crystal; symmetry; case; functional; remark; result
Cu2CdSiSe4; Pmn21; -; AMSET without the carriers' screening of phonons (r2SCAN's bands fitted to HSE06's, with spin-orbit coupling); -; "AMSET-calculated electron mobility μe at 600 K 197 cm² V⁻¹ s⁻¹; n-type PF_max at 600 K calculated with AMSET 6.1 μW/(cm K²); S (AMSET, ne = 10¹⁹ cm⁻³, T = 600 K) -165 uV/K; peak n-type ZT at 600 K with an assumed lattice thermal conductivity 0.30; μe (AMSET, 600 K, second-best axis) 204 cm² V⁻¹ s⁻¹; 1/τ_POP (electrons, pure crystal, 600 K) 50.5 per ps"
Sb4SiSe4; P-3m1; -; r2SCAN+D4; -; "daylight transmittance at a film thickness of 10 nm 12 %; energy width of the hyperbolic regime 0.00 eV; chroma 3; perceptual lightness L* 82; a* (+ red, − green) -2; CIE b* 3"
SnZnCu2Te2Se2; C2; -; DFT (r2SCAN); -; formation energy -0.36 eV per atom
Th2SBr2; R-3m; -; rev-vdW-DF2; -; "theoretical density 7.69 g/cm3; E_hull (compound itself excluded from the hull) 2 meV per atom; total DOS at the Fermi energy 0.42 per eV per atom"
Ag2MgGeS4; Pc; -; hybrid DFT (HSE06); -; formation energy -0.66 eV per atom
In4SnTe7; Pc; -; hybrid DFT (HSE06); -; calculated band gap Eg 1.82 eV
Ti3MgLa2Sr2O12; P1; -; r2SCAN+rVV10; -; "shear modulus 89 GPa; E 228 GPa"
Ni3V2O8; Cmce; (130) surface; r2SCAN+U+rVV10; -; surface energy γ 1.39 J/m²
PrAlO3; R-3c; -; hybrid DFT (HSE06); 4f levels left out; calculated min. direct gap 5.53 eV
Co9Hf2Th; R-3m; -; DFT (r2SCAN); -; cell volume per atom 13.8 A^3/atom
ZrHfSb; P4/nmm; -; DFT (r2SCAN); -; formation energy -0.57 eV per atom
In2Au4Pd; I4/mmm; -; DFT (r2SCAN); -; "shear modulus 18 GPa; E 50 GPa"
PaCs4O5; I4; -; DFT (r2SCAN); -; cell volume per atom 24.9 A^3/atom
Ru7Mo; P-6m2; -; r2SCAN, with independent particles; -; "k_film(193 nm) 2.84; Re(ñ) of the film at 193 nm 0.78; absorber thickness for OD = 3 at λ = 193 nm 39 nm"
V4SiN3; Cmcm; (010)-oriented surface; DFT (r2SCAN); -; surface energy γ 1.33 J/m²
Hf2O; Pnnm; -; Ziman's formula (on r2SCAN's electron-phonon coupling, with PBEsol's spin-orbit correction); -; phonon-limited TCR at 300 K (r2SCAN, including any SOC correction) 0.383 % per K